DFT-PBEsol predicts that Na4CdAs2 in No. 166 has a directionally averaged hole effective mass (harmonic mean) of 0.611 m_e, a modulus of rigidity (Hill average) of 10.89 GPa, a Hill Young's modulus EH of 28.04 GPa, a C11 of 42.48 GPa and a C12 of 10.44 GPa.